Calculated properties

Formula & Symmetry & System & Functional & Remark & Result \\
\hline
clean Ru(0001) & - & band of the C-O stretch of O bonded to C and Ru (the lower in wavenumber of 2 such; one mode per cell) at the reacting site after the step W(CO)6 → W(CO)5* + CO*, 1.0 nm² cell & r2SCAN+rVV10 & such values missed their lab check in r2SCAN+rVV10; the product may have lower forms & harmonic wavenumber 1518 cm-1 \\
β-Si₃N₄(0001) with NH₂ and NH coverages of 6.0 and 6.0 nm⁻² & - & band of the Si-N stretch of NH2 bonded to Si (mixed with the motion of the slab's own bonds; 2 modes per cell) at the reacting site after the step N-H* + RuCp2 → N-Ru(C5H5)* + CpH, 1.5 nm² cell & rev-vdW-DF2 & such values missed their lab check in r2SCAN+rVV10; the product may have lower forms & intensity-weighted band center in the harmonic approximation 837 cm-1 \\
α-SnO & P4/nmm & K on Sn's site next to interstitial H, charge 0, C1 but nearly Cs symmetry, local vibrational mode: the highest of 3, mainly a stretch of O-H & HSE06 at r2SCAN's lattice & the structure may be metastable in r2SCAN & harmonic wavenumber 3489 cm-1 \\
silicon & - & S_Si-Cᵢ, charge +1, Cs symmetry, local vibrational mode: the 2nd highest of 2 & HSE06 at r2SCAN's lattice & - & harmonic frequency calculated in the 64-atom host supercell with one k-point 792 cm-1 \\